DFT results

| crystal | symmetry | system | functional | remark | result | experiment |
|---|---|---|---|---|---|---|
| rhombohedral GeSe | - | - | LDA (VWN) | doubtful | harmonic average of the effective mass of holes over crystal directions 0.259 m_e | - |
| FeB-type TiSi | Pnma | (010) surface plane, 3.6 Å thick | GGA-PBE | - | work function 4.29 eV | - |
| B2 CoAl | - | (110) surface plane, 11.9 Å thick | r2SCAN meta-GGA | - | work function 4.94 eV | - |
| InAlAsSb | P3m1 | Sn_{As} (next to 4 Al), with 16.7% tin | GGA-PBEsol | - | calculated HOMO-LUMO gap 0.000 eV | - |
| MgCdF4 | Cmmm | (100) surface, 13.9 Å film | GGA-PBEsol | - | mean distance to the closest neighbouring atom 2.028 angstrom; film thickness (nucleus to nucleus) 13.60 angstrom; minimum distance between any two atoms 1.920 angstrom | - |
| Co2GeSi | P2_1 | (100) surface plane, 13.4 Å thick | PET-OMat-S (machine-learned potential) | - | E_surf 1.40 J/m2 | - |
| In4As3Sb | Cm | neutral Sb_{As} (site 2 of 4), 32-atom host supercell, chemical potentials taken from the elemental phases | r2SCAN meta-GGA | - | energy of formation 0.43 eV | - |
| YbMg2SbBi | P3m1 | - | GGA-PBE | - | bulk modulus K 39 GPa | - |
| GeSiCSn | R3m | (11-20) surface, 7.4 Å film | GGA-PBEsol | - | mean distance to the closest neighbouring atom 2.048 angstrom; film thickness (nucleus to nucleus) 6.745 angstrom; minimum distance between any two atoms 1.789 angstrom | - |
| trigonal Te | P3_221 | Sb_{Te}, with 11.1% antimony | PBEsol+D3 | - | calculated HOMO-LUMO gap 0.000 eV | - |
| Zr4CN3 | C2/m | - | GGA-PBEsol | - | Debye characteristic temperature from elastic data 697.1 K | - |
| Al2PCl | Pmn2_1 | two-dimensional structure, 1L | HSE06@PBE | - | electron affinity χ 5.15 eV | - |
| MgCdHgZnTe4 | C2 | - | PBEsol+D3(BJ) | - | harmonic average of the effective mass of holes over crystal directions 0.202 m_e; Cd2HgZnTe4–Mg2HgZnTe4 mixing energy (I-4 endmembers as reference) -0.054 meV atom⁻¹ | - |
| SnSi2O6 | C222 | - | rigid-ion Morse (force field) | doubtful: the cell and its end members may not have kept one structure | SiO2–SnO2 mixing energy (P6422 endmembers as reference) 15.36 meV atom⁻¹ | - |
| TiIn3O6 | R3 | - | PBE+rVV10L | - | net magnetic moment μ 0.05 μB/atom | - |
| VSn2MoO8 | Imm2 | - | GGA-PBEsol | - | calculated energy band gap 0.00 eV | - |
| D019 MoCo3 | - | Fe_{Co}, site fraction 1/18 | MACE-MPA-0 (machine-learned potential) | - | substitutional energy 0.24 eV | - |
| Cu3AgO2 | R-3m | - | GGA-PBE | - | bulk modulus K 66 GPa | - |
| VNiSi | F-43m | neutral vanadium antisite on the Ni site, supercell size: 24 atoms | GGA-PBE | - | total magnetization of the cell 2.673 Bohr magnetons; maximum local spin moment 0.565 Bohr magnetons | - |
| BaCdSbF | P4/nmm | (100) surface plane, 4.6 Å thick | PBE+D3(BJ) | - | E_vac − E_VBM 3.68 eV | - |
| Sn3Ge3N8 | R3 | neutral V_{N} (next to 3 Sn), supercell size: 28 atoms | WC | - | calculated widest gap in the density of states around E_F 0.933 eV; calculated HOMO-LUMO gap 0.000 eV | - |
| PbGeO3 | C2/m | (001) surface plane, 6.7 Å thick | DFT-LDA | - | electron affinity χ 4.32 eV | - |
| Hf | P6/mmm | (0001) surface plane, 13.1 Å thick | revPBE | - | D(E) averaged from about 0.2 eV below to about 0.2 eV above E_F 0.680 states/eV per atom | - |
| YAlInN3 | P3m1 | (11-20) surface, 9.7 Å film | GGA-PBEsol | - | E_vac − E_VBM 3.80 eV | - |
| YInSc3N5 | Cm | - | GGA-PBEsol | - | mean atomic volume 12.1 A^3/atom | - |
| 2H-AlN | - | (11-20) surface plane, 7.8 Å thick | GGA-PBEsol | - | E_vac − E_VBM 5.73 eV | AlN (P63mc): ionisation energy = 9.5 eV (air-exposed epitaxial film, unchanged after sputter and anneal, synchrotron ARUPS) |
| InAlN2 | P3m1 | neutral N interstitial, 36-atom cell, from the pure elements | WC | doubtful: it includes the strain energy of another functional's geometry | energy of formation 2.73 eV | - |
| CdNiCl4 | C2/m | two-dimensional structure, 1L | HSEsol | - | maximum local spin moment 1.692 Bohr magnetons | - |
| YGaAlN3 | P21 | (100) surface, 10.2 Å film | GGA-PBE | - | calculated smallest direct gap 1.870 eV | - |
| Hg2Zn3SeTe4 | Imm2 | - | SevenNet-0 (machine-learned potential) | without LO-TO splitting | maximum zone-center phonon frequency (no LO-TO splitting) 173 cm⁻¹ | - |
| Hf2Ta3C5 | Immm | neutral Hf vacancy, 30-atom cell | GGA-PBE | - | D(E) averaged from about 0.4 eV below to about 0.4 eV above E_F 0.247 states/eV per atom | - |
| BaMgC2O6 | R-3m | (11-20) surface, 10.1 Å film | GGA-PBEsol | - | E_vac − E_VBM 6.56 eV | - |